At the DFT (LDA) level, Au3InSn4 (space group P-3m1) (-2.25% biaxial strain in the (11-20) plane) shows a volume per atom of 23 Å^3/atom. According to DFT-r2SCAN, SnSiO₄ (space group Imm2, No. 44) (pressurized to 7.5 GPa) has a volume per atom of 17 Å^3/atom. At the PBE+D3(BJ) level, Y₃InS₃Se₃ (space group R3m, No. 160) shows a volume per atom of 26 Å^3/atom. According to DFT-PBE, RbPbInP₂ (space group P4̄m2, No. 115) has a volume per atom of 38 Å^3/atom. According to DFT-r2SCAN, HfZrTa₂O₈ (space group Pm, No. 6) has a volume per atom of 11 Å^3/atom. According to DFT-PBEsol, Ag₃Cu₃Sn₂ (space group Pmm2, No. 25) (-0.75% (100) biaxial strain) has a volume per atom of 16 Å^3/atom. At the rev-vdW-DF2 level, Sn2MgO3 (space group P4/nmm) shows a volume per atom of 18 Å^3/atom. According to SevenNet-l3i5 (machine-learned potential), Cu₄In₃AlO₈ (space group C2/m, No. 12) has a volume per atom of 13 Å^3/atom. According to PBE+D3(BJ), Bi₃Sb₅ (space group Cm, No. 8) (Cm ordering, 42% unlike pairs) has a volume per atom of 32 Å^3/atom. At the PET-OMat-S (machine-learned potential) level, Sr₂RuSnO₆ (space group P4/mmm, No. 123) (pressurized to 4 GPa) (remark: not the ground state) shows a volume per atom of 13 Å^3/atom. At the AM05 level, CdZn₅O₆ (space group Cm, No. 8) (+2.4% (100) biaxial strain) shows a volume per atom of 13 Å^3/atom. At the PW91 level, In₂AlN₃ (space group Cmc2₁, No. 36) (-1.6% (100) biaxial strain) shows a volume per atom of 14 Å^3/atom.